At the DFT-HSE06 level, trigonal Ru-Au compound RuAu (P-3m1) shows an elastic constant C13 of 114.9 GPa, an elastic constant C33 of 265.7 GPa, an elastic constant C44 of 28.83 GPa, a Poisson's ratio (Hill average) of 0.352, a longitudinal speed of sound in a polycrystal of 4.276 km/s and a transverse speed of sound in a polycrystal of 2.044 km/s.
According to DFT-r2SCAN, tetragonal InGaAl2Sb4 (indium gallium aluminum antimonide) (P-4m2) has an elastic constant C13 of 36.70 GPa, an elastic constant C33 of 78.23 GPa, an elastic constant C44 of 37.55 GPa, a Poisson's ratio (Hill average) of 0.254, a Vickers hardness (empirical estimate) of 4.493 GPa and a longitudinal speed of sound in a polycrystal of 4.287 km/s.
At the DFT-PBEsol level, ScZnAsO (P4/nmm) shows an elastic constant C13 of 44.64 GPa, an elastic constant C33 of 140.6 GPa, an elastic constant C44 of 12.27 GPa and a Poisson's ratio (Hill average) of 0.339.
According to HSE06+D3(BJ), tetragonal Au2BrI (P42cm) (remark: doubtful: it relaxed to a cell whose proportions differ from the given one's by over 8%) has an elastic constant C13 of 17.38 GPa, an elastic constant C33 of 28.08 GPa, an elastic constant C44 of 8.14 GPa and a Poisson's ratio (Hill average) of 0.350.
According to DFT-PBEsol, tetragonal Mg-Ir-Zn compound MgIrZn2 (I-4m2) has an elastic constant C13 of 103.6 GPa, an elastic constant C33 of 195.8 GPa, an elastic constant C44 of 70.03 GPa, a Drude plasma energy (mean over directions) of 5.371 eV, a Drude plasma energy (in the basal plane) of 5.313 eV and a Drude plasma energy (along c) of 5.485 eV.
According to DFT-PBEsol, tetragonal V-Ag-Ga compound V2AgGa (P4/mmm) has an elastic constant C13 of 128.2 GPa, an elastic constant C33 of 248.3 GPa, an elastic constant C44 of 110.2 GPa, a Drude plasma energy (mean over directions) of 4.709 eV, a Drude plasma energy (in the basal plane) of 5.201 eV and a Drude plasma energy (along c) of 3.525 eV.
According to DFT-PBEsol, hexagonal Y-Ru-Al compound YRuAl (P-6m2) has an elastic constant C13 of 66.86 GPa, an elastic constant C33 of 120.0 GPa, an elastic constant C44 of 37.75 GPa, a Drude plasma energy (mean over directions) of 4.951 eV, a Drude plasma energy (in the basal plane) of 5.546 eV and a Drude plasma energy (along c) of 3.469 eV.
According to DFT-HSE06, tetragonal Rb2TeBr4I2 (I4/m) has an elastic constant C13 of 5.59 GPa, an elastic constant C33 of 13.92 GPa, an elastic constant C44 of 3.83 GPa, a Poisson's ratio (Hill average) of 0.291, a longitudinal speed of sound in a polycrystal of 1.747 km/s and a transverse speed of sound in a polycrystal of 0.949 km/s.
According to DFT-PBEsol, tetragonal Sc-Rh-Pt compound Sc2RhPt (P4/mmm) has an elastic constant C13 of 141.8 GPa, an elastic constant C33 of 168.8 GPa, an elastic constant C44 of 59.30 GPa, a Poisson's ratio (Hill average) of 0.381, a longitudinal speed of sound in a polycrystal of 4.615 km/s and a transverse speed of sound in a polycrystal of 2.025 km/s.
At the DFT-PBEsol level, Co5Al4Ge (P4/mmm) shows an elastic constant C13 of 150.2 GPa, an elastic constant C33 of 265.9 GPa, an elastic constant C44 of 121.9 GPa, a largest spin moment on one atom of 0.551 μB, a Poisson's ratio (Hill average) of 0.283 and a longitudinal speed of sound in a polycrystal of 6.806 km/s.
At the DFT-PBEsol level, Ti2FeCoAl8 (I4/mmm) shows an elastic constant C13 of 99.77 GPa, an elastic constant C33 of 146.5 GPa, an elastic constant C44 of 125.4 GPa, a largest spin moment on one atom of 0.735 μB, a Poisson's ratio (Hill average) of 0.290 and a longitudinal speed of sound in a polycrystal of 6.976 km/s.
At the DFT-PBEsol level, rhombohedral La2SH4 (R-3m) shows an elastic constant C13 of 36.21 GPa, an elastic constant C33 of 137.0 GPa, an elastic constant C44 of 33.08 GPa, a Poisson's ratio (Hill average) of 0.255, a longitudinal speed of sound in a polycrystal of 5.146 km/s and a transverse speed of sound in a polycrystal of 2.951 km/s.
At the DFT-PBEsol level, trigonal Co-Ag-Sn compound CoAgSn2 (P-3m1) shows an elastic constant C13 of 73.78 GPa, an elastic constant C33 of 165.9 GPa, an elastic constant C44 of 53.82 GPa, a Drude plasma energy (mean over directions) of 5.529 eV, a Drude plasma energy (in the basal plane) of 6.410 eV and a Drude plasma energy (along c) of 3.087 eV.
According to DFT-r2SCAN, trigonal dihafnium sulfide (P-3m1) has an elastic constant C13 of 104.5 GPa, an elastic constant C33 of 226.3 GPa, an elastic constant C44 of 102.0 GPa, a Poisson's ratio (Hill average) of 0.293, a longitudinal speed of sound in a polycrystal of 4.565 km/s and a transverse speed of sound in a polycrystal of 2.472 km/s.
At the DFT-PBEsol level, Be2Cd3S3Se2 (R3m) shows an elastic constant C13 of 46.34 GPa, an elastic constant C33 of 146.1 GPa, an elastic constant C44 of 16.13 GPa, a Poisson's ratio (Hill average) of 0.358, a longitudinal speed of sound in a polycrystal of 4.323 km/s and a transverse speed of sound in a polycrystal of 2.034 km/s.
According to DFT-PBEsol, tetragonal Pt-Cu-Al compound Pt2CuAl (P4/mmm) has an elastic constant C13 of 186.3 GPa, an elastic constant C33 of 280.0 GPa, an elastic constant C44 of 113.7 GPa, a Poisson's ratio (Hill average) of 0.315, a longitudinal speed of sound in a polycrystal of 4.869 km/s and a transverse speed of sound in a polycrystal of 2.529 km/s.
At the DFT (LDA) level, CaLaSe2 (P4/mmm) shows an elastic constant C13 of 18.68 GPa, an elastic constant C33 of 169.9 GPa, an elastic constant C44 of 22.99 GPa, a Poisson's ratio (Hill average) of 0.269, a longitudinal speed of sound in a polycrystal of 4.731 km/s and a transverse speed of sound in a polycrystal of 2.659 km/s.
According to DFT-PBEsol, tetragonal BeCdSi2P4 (I-4) has an elastic constant C13 of 66.11 GPa, an elastic constant C33 of 139.5 GPa, an elastic constant C44 of 66.29 GPa, a Poisson's ratio (Hill average) of 0.256, a longitudinal speed of sound in a polycrystal of 6.876 km/s and a transverse speed of sound in a polycrystal of 3.938 km/s.
At the DFT-PBEsol level, trigonal Mg-Zn-In-Sn compound MgZnInSn (P3m1) shows an elastic constant C13 of 32.13 GPa, an elastic constant C33 of 65.60 GPa, an elastic constant C44 of 12.92 GPa, a Drude plasma energy (mean over directions) of 6.622 eV, a Drude plasma energy (in the basal plane) of 6.184 eV and a Drude plasma energy (along c) of 7.421 eV.
At the DFT-PBEsol level, tetragonal CsMg4P3 (cesium magnesium phosphide) (P4/mmm) shows an elastic constant C13 of 10.95 GPa, an elastic constant C33 of 45.41 GPa, an elastic constant C44 of 11.97 GPa, a Poisson's ratio (Hill average) of 0.220, a longitudinal speed of sound in a polycrystal of 4.700 km/s and a transverse speed of sound in a polycrystal of 2.817 km/s.
At the DFT-PBEsol level, SnInSeS (R3m) shows an elastic constant C13 of 45.21 GPa, an elastic constant C33 of 112.1 GPa, an elastic constant C44 of 11.92 GPa, a Poisson's ratio (Hill average) of 0.400, a longitudinal speed of sound in a polycrystal of 3.346 km/s and a transverse speed of sound in a polycrystal of 1.364 km/s.
At the DFT-PBEsol level, Cd4Zn4S5Se3 (R3m) shows an elastic constant C13 of 43.54 GPa, an elastic constant C33 of 117.7 GPa, an elastic constant C44 of 17.68 GPa, a Poisson's ratio (Hill average) of 0.346, a longitudinal speed of sound in a polycrystal of 4.283 km/s and a transverse speed of sound in a polycrystal of 2.079 km/s.
According to DFT-PBEsol, hexagonal Cs4Na2PAs (P-6m2) has an elastic constant C13 of 9.06 GPa, an elastic constant C33 of 8.12 GPa, an elastic constant C44 of 10.42 GPa, a Poisson's ratio (Hill average) of 0.243, a longitudinal speed of sound in a polycrystal of 2.296 km/s and a transverse speed of sound in a polycrystal of 1.338 km/s.
According to DFT-PBEsol, tetragonal Mg-Ga-Sn compound Mg2GaSn (I4/mmm) has an elastic constant C13 of 39.21 GPa, an elastic constant C33 of 85.50 GPa, an elastic constant C44 of 14.10 GPa, a Drude plasma energy (mean over directions) of 9.346 eV, a Drude plasma energy (in the basal plane) of 9.798 eV and a Drude plasma energy (along c) of 8.370 eV.